Simulation summary

At the HSE06 level, interstitial H in a heterostructure of monoclinic HfO2(010) between TiN(001) electrodes carrying 3.7 extra O per square nanometre (at a distance of 10.9 Å from the surface atomic plane of the electrode at interface 1, within monoclinic HfO2, areal concentration 9.4×10¹³ cm⁻²) (remark: one site in one model; includes a wider rearrangement of the stack; only one void was searched; not checked against measurements) shows a defect formation energy at the electrode Fermi level, referenced to H2 molecules of 1.18 eV.